DFT results

When the reaction AsH3(g) → AsH2* + H* (dissociative adsorption) at the two atoms of one dimer (bare Si and bare Si) on otherwise Br-terminated Si(001)-(2×1) (lateral cell area of 2.36 nm²) is calculated with r2SCAN+rVV10, the d(As–Si) at the TS (bond formed) is 2.40 Å, the d(H–Si) at the TS (bond formed) is 2.15 Å, the d(As–H) at the TS (bond cleaved) is 1.63 Å and the lower bound on the imaginary frequency of the transition state is 838 1/cm.